Simulation summary

| crystal | symmetry | system | functional | remark | result |
|---|---|---|---|---|---|
| amorphous Ta2O5 surface bearing 4.7 OH groups per nm² | - | reaction [C5H7O2]* + Hf(NMe2)4 → NMe2* + [C5H7O2]Hf(NMe2)3* (Hf(NMe2)4 = tetrakis(dimethylamido)hafnium) at a full inhibitor layer of acetylacetone (enol) (bound by Hacac + OH* → C5H7O2* + H2O; 3.1 per nm²), less one molecule per cell,, 1.27 nm² cell | rev-vdW-DF2//r2SCAN+rVV10 | not checked against measurements; from a constrained structure, not a true saddle; one patch of a glass that a learned potential made; the slab has a lower form | transition-state energy referenced to the reactants at infinite separation -0.63 eV |
| In-Zn-O in the amorphous phase (In:Zn at. ratio 5:1) | - | Zn atom (bonded to 4 O; 3.54 Å from the defect) at interstitial H (charge +1; as a hydroxyl; nearest metals Zn at 2.6 Å, In at 2.7 Å, Zn at 2.8 Å, In at 2.9 Å and In at 3.2 Å) | HSE06 on r2SCAN geometries | such values missed their lab check; a learned potential made the glass; the sign means little, as η is near 1 | ⁶⁷Zn quadrupolar coupling constant C_Q 10.5 MHz |
| an O vacancy with added 2 H near the interface of amorphous SiO2 on amorphous InGaZnO4 (model 2) | - | 2.3 Å into the amorphous InGaZnO4 from interface 1 | TASK | one site in one model; the glass itself may hold the carrier; the passivant doesn't stay bonded at the defect; the defect moves or rebonds away from this site; an unsure charge correction; its depth differs with its charge; the same calculation in HSE06 missed its lab check | +4/0 trap level above the valence band edge of amorphous InGaZnO4 2.25 eV |
| the reaction SiO* → O* + Si* on Si-terminated hexagonal MoSi2(10-11) | - | - | r2SCAN+rVV10//rev-vdW-DF2 | not checked against measurements | ΔE of reaction with adsorbates at infinite separation -0.40 eV |
| CO2 adsorbed on hydroxylated α-Al2O3(0001) with 15.3 × 10¹⁴ bridging OH per cm² | - | coverage 0.73 per nm², intact | r2SCAN+rVV10 | - | smallest H-acceptor separation among surface-donated O-H···O hydrogen bonds 2.23 Å; largest change in carbon-oxygen bond length on adsorption 0.003 Å |
| La-doped wurtzite Al0.83Sc0.17N with La on 8.33% of cation sites | - | stress-free, one quasi-random Al36Sc8La4N48 cell | r2SCAN+rVV10 | this method missed its lab check | piezoelectric coupling coefficient kt^2 12.1 % |
| second intermediate in the aqueous cleavage of the Ge-O bond of Ge(OH)2F-OSiH3 (a cluster model of SiGe's oxide) by acid hydrolysis with H3O⁺ | - | 3 further explicit waters, etchant at 1 mol/L, associative path; at this point: adduct | ωB97M-V/SMD//B3LYP-D4 | - | Ge-O WBO (bond to leaving group) 0.36; IAO-derived charge of the germanium center 1.80 e; IAO-derived partial atomic charge on the O being displaced -0.82 e |
| Au3Hf | No. 59 | r2SCAN structure, axes a < c < b | LAK + Boltzmann transport with a constant mean free path | the same calculation in r2SCAN missed its lab check; a component's sign depends on the scattering that is assumed; so anisotropic that a polycrystal's value can lie far from the mean | low-field ordinary Hall constant at 295 K for a field applied along the a direction (positive if hole-like) -1.09 ×10⁻¹⁰ m³/C; ordinary RH (B ∥ b, B → 0, 295 K) -0.113 ×10⁻¹⁰ m³/C; normal Hall coefficient at 295 K in a weak magnetic field parallel to c (negative for n-type conduction) 0.492 ×10⁻¹⁰ m³/C; orientationally averaged weak-field ordinary Hall coefficient at 295 K -0.236 ×10⁻¹⁰ m³/C |
| Cu(2 ML)/Ir(111) (pseudomorphic) | - | - | RPBE | the added element's arrangement is assumed | electron work function 4.3 eV |
| disordered RuO2 layer on Ru(0001), with 3.8 OH per nm² (a model of ruthenium's native oxide) | - | reaction O-H* + Hf(NMe2)4 → O-Hf(NMe2)3* + HNMe2 (Hf(NMe2)4 = tetrakis(dimethylamido)hafnium) at a full inhibitor layer of (dimethylamino)trimethylsilane (bound by SiMe3(NMe2) + H* → SiC3H9* + C2H7N; 2.5 per nm²), less one molecule per cell,, 1.57 nm² cell | rev-vdW-DF2//r2SCAN+rVV10 | not checked against measurements; its electronic state is in doubt; one patch of a glass that a learned potential made; the top may be a constrained point on the way into the layer | transition-state energy referenced to the reactants at infinite separation -0.29 eV; change in transition-state energy on inhibition, inhibited minus uninhibited, most favourable site on each surface 2.50 eV |
| the reaction PF2O* → PF2* + O* on Mo(110) | - | - | harmonic transition-state theory on r2SCAN+rVV10//rev-vdW-DF2 | the same calculation in rev-vdW-DF2 missed its lab check on barriers | log10 k_fwd (s⁻¹) at 200 °C 6.9; log10 k_fwd (s⁻¹) at 300 °C 8.0; log10 k_fwd (s⁻¹) at 400 °C 8.8; 300 °C reverse rate constant per site at unit coverages, log10(k/s⁻¹) 0.0 |
| AlN(0001), with NH2 on three in four of the top Al atoms and NH3 on the rest, after replacing 3.0 NH2 per nm² by Cl | - | 1.00 nm² cell | r2SCAN+rVV10 | the polar slab has an unscreened field | mean Bader charge per added chlorine atom bonded to 1 Al -0.83 e; mean Cl-Al bond length for added Cl bonded to 1 Al 2.200 Å |
| amorphous In-Ga-Zn oxide (In:Ga:Zn = 2:2:1) | - | O atom (bonded to 3 In and 1 Ga at 1.84 to 2.27 Å), defect-free, quenched sample 8 | r2SCAN with semicore states | such values missed their lab check; a learned potential made the glass | oxygen-17 quadrupolar coupling C_Q -2.65 MHz |
| BaAg5 | P6/mmm | r2SCAN structure | HSE06 | - | ballistic conductance per unit area across the (0001) plane 0.687 ×10¹⁵ S/m²; ballistic conductance per unit area across the (10-10) plane 0.389 ×10¹⁵ S/m²; ballistic conductance per unit area across the (11-20) plane 0.411 ×10¹⁵ S/m²; ballistic conductance per unit area across the (10-11) plane 0.596 ×10¹⁵ S/m² |
| β-Si3N4 | P63/m | Ge on N's site, charge 0, spin 1/2, on the N site with 3 Si at a mean 1.73 Å, about C3h symmetry, nucleus: Ge with 3 Si at 2.14 Å, part of the defect and with the most spin | PBEsol on HSE06 geometries | this charge is never the stable one; the isotropic part lacks core polarization | a_iso(⁷³Ge) -11.4 MHz; anisotropic ⁷³Ge hyperfine coupling constant b (A∥ = a + 2b) -32.8 MHz |
| bare tungsten(110) | - | bis(tert-butylimido)bis(dimethylamido)molybdenum adsorbed on a full inhibitor layer of butanal (bound by butanal → C4H7O* + ½ H2; 4.0 per nm²), 1.48 nm² cell | rev-vdW-DF2//r2SCAN+rVV10 | not checked against measurements | adsorption energy for molecular (undissociated) adsorption, negative if favorable -0.56 eV |
| the gas-phase dissociative ionization e⁻ + Ni(CO)3(thf) → Ni(CO)2(thf) + CO⁺ + 2 e⁻ | - | thf: tetrahydrofuran | PBE0-D3(BJ)//ωB97X-D3(BJ) | not checked against measurements | thermochemical threshold Eth(0 K) 15.07 eV |
| H2O adsorbed on the clean Ni(111) surface | - | coverage 1.20 per nm², intact | vdW-DF2 | the same calculation in r2SCAN+rVV10 missed its lab check | adsorbate binding energy Eb (more negative = stronger binding) -0.32 eV |
| Si0.5Ge0.5(100)-(2×1), with one H on each dimer atom | - | reaction Si-H* + SiH2Cl2 → Si-Cl* + SiH3Cl, 1.22 nm² cell, gas at 10 Pa | transition-state theory on rev-vdW-DF2//r2SCAN+rVV10 | this method missed its lab check on sticking probabilities; one random arrangement of the alloy; with estimated vibrations | log₁₀ of the net reaction rate per surface site (s⁻¹) at 150 °C, side reactions ignored -12.9; log₁₀ of the net reaction rate per surface site (s⁻¹) at 250 °C, side reactions ignored -10.3; log₁₀ of the net reaction rate per surface site (s⁻¹) at 350 °C, side reactions ignored -8.5; log₁₀ of the net reaction rate per surface site (s⁻¹) at 450 °C, side reactions ignored -7.2 |
| Rh2YSi2 | No. 139 | r2SCAN structure | PBEsol | - | ballistic conductance per unit area across the (001) plane 0.595 ×10¹⁵ S/m²; ballistic conductance per unit area across the (100) plane 0.437 ×10¹⁵ S/m²; ballistic conductance per unit area across the (110) plane 0.425 ×10¹⁵ S/m²; ballistic conductance per unit area across the (101) plane 0.462 ×10¹⁵ S/m²; ballistic conductance per unit area across the (111) plane 0.449 ×10¹⁵ S/m² |
| gas-phase reaction Ir(cod)Cp → IrCp + cod | - | cod: 1,5-cyclooctadiene | ωB97M-V//PBE0-D3(BJ) | not checked against measurements | molar enthalpy of reaction at 298 K 486.8 kJ mol⁻¹ |
| antiparallel-stacked HfS2 bilayer (interlayer sliding, AbC AcB → AbC BaC) | - | under a vertical pressure of 1 GPa, sites lettered from the bottom, anions in capitals | LDA | the same calculation in r2SCAN+rVV10 missed its lab check | shear DW width (FK model) 4.05 nm |
| N dopant at the O site of amorphous In-Zn-O with cation ratio In:Zn = 1:1 | - | at an O site originally bonded to Zn at 1.93 Å, Zn at 1.95 Å, In at 2.05 Å, Zn at 2.18 Å | HISS | a learned potential made the glass; not checked against measurements, and a related check on crystals missed; one site in one model | transition level (+/-) below Ec 0.67 eV; transition level (+/-) above Ev 2.22 eV |
| the reaction SiH2CH3* → CH3* + SiH2* on Si-terminated HfSi(210) (axes b < c < a) | - | - | harmonic transition-state theory on optB88-vdW//rev-vdW-DF2 | the same calculation in rev-vdW-DF2 missed its lab check on barriers; the barrier may be far too high, as the path may not begin at the reactant's lowest pose | log10 k_fwd (s⁻¹) at 200 °C 0.4; log10 k_fwd (s⁻¹) at 300 °C 2.6; log10 k_fwd (s⁻¹) at 400 °C 4.1; 300 °C reverse rate constant per site at unit coverages, log10(k/s⁻¹) 8.5 |